{"compound": "cubic Pt₇Pd", "space_group": "Fm3̄m", "method": "r²SCAN", "remark": "doubtful", "N(E) within ~0.2 eV of EF [states/eV per atom]": 1.813}
{"compound": "orthorhombic RuPdCuGa", "space_group": "Pmmm", "method": "HSE", "remark": "doubtful: it includes the strain energy of another functional's geometry", "enthalpy of formation [eV atom⁻¹]": -0.29}